DFT results

rhombohedral BN in R-3m, temperature: 300 | Boltzmann equation in r2SCAN+rVV10 | Tr(κL)/3 at 300 K from DFT (r2SCAN) and the Boltzmann transport equation: 207.31 W/mK | mean fractional phonon linewidth ⟨Γ/ω⟩ at T = 300 K from vdW-corrected r²SCAN: 0.5 % | fraction of the phonon thermal conductivity carried by interband tunneling at 300 K (r2SCAN BTE): 0.14 %; vs experiment: BN (cubic, F-43m): thermal conductivity 740 W/(m K) (296 K)
monoclinic Sb2Te in P2_1/m, element: Sb | r2SCAN | electric field gradient Vzz at the Sb site: -16.53 10²¹ V/m² | Sb quadrupolar asymmetry parameter ηQ: 0.20 | CQ(¹²¹Sb): 217.1 MHz | max ν_NQR(¹²¹Sb): 64.6 MHz
BeP2 in I-42d | HSE06 | mean atomic volume: 17 Å³ per atom
orthorhombic Pd3MgCa3 in Cmcm | PBEsol | shear modulus G: 25 GPa | Young's modulus (Y): 65 GPa
RaCu2O4 in P4/mnc | r2SCAN+U | shear modulus G: 24 GPa | Young's modulus (Y): 62 GPa
tetragonal RbB2PO6 in I-42d, temperature: 300 | Boltzmann equation in r2SCAN | lattice thermal conductivity (κxx + κyy + κzz)/3 at 300 K in r2SCAN: 2.25 W/mK | κ_lat along the lowest-conductivity axis (T = 300 K, BTE, r²SCAN): 2.19 W/mK | max/min LTC anisotropy at 300 K (DFT-r2SCAN + BTE): 1.05 | mean relative phonon linewidth at 300 K (BTE, r2SCAN): 2.67 % | fraction of the phonon thermal conductivity carried by interband tunneling at 300 K (r2SCAN BTE): 47.37 %
tetragonal BeGeN2 in P-42c | r2SCAN | B0: 212 GPa
rhombohedral BeLiP in R3m | an optimally tuned hybrid (PBE-based) | calculated direct–fundamental bandgap difference (optimally tuned hybrid functional): 1.22 eV | tuned SR EXX fraction: 24.9 % | WF spread Ω for the orbital used to tune the hybrid: 2.99 Å²